{"compound": "ZrHfO4", "space_group": "Pc, No. 7", "system": "H–Mg defect pair (H_i–Mg_Hf), N↑ − N↓ equivalent to 1 μB at q = 0 and 0 μB at q = -1, higher-lying local minimum at q = -1", "method": "DFT-HSE06", "remark": "one charge is never the lowest (negative U)", "mass-weighted structural difference ΔQ = (Σ m_i ΔR_i²)^½ between charge states 0 and -1 [amu^½ Å]": 2.76, "largest single-atom relaxation between charge states 0 and -1 [Å]": 0.18}
{"compound": "beta-Ga2O3", "space_group": "C2/m", "system": "S on O's site next to a vacancy of O, on the O site with 3 Ga neighbours at a mean 1.91 Å and the O site with 4 Ga neighbours at a mean 2.01 Å, net spin 1 μB at charge +3 and 0 μB at charge +2", "method": "HISS", "remark": "one charge is never the lowest (negative U); the same atoms are lower as another defect; the pair isn't bound at some charges", "mass-weighted structural difference ΔQ = (Σ m_i ΔR_i²)^½ between charge states +3 and +2 [amu^½ Å]": 2.86, "largest single-atom relaxation between charge states +3 and +2 [Å]": 0.32}